Simulation summary

Formula, Symmetry, Functional, Mean density of states in a window of roughly ±0.4 eV centred on EF [states/eV per atom]
B4Ba2Pd5, #12, HSE, 0.205